VASP (HSE06 on PBE+U geometries) predicts that the Ba–O complex in Al9Ga27N36 has a trap level above the valence band edge of 1.041 eV, a hole capture barrier of 0.193 eV, a decimal logarithm of the coefficient of hole capture of -8.94 cm³/s and a luminescence photon energy of 2.26 eV.
r²SCAN+rVV10 predicts that CoNaS2 [P-3m1] has a mean atomic volume of 15.9 Å³/atom.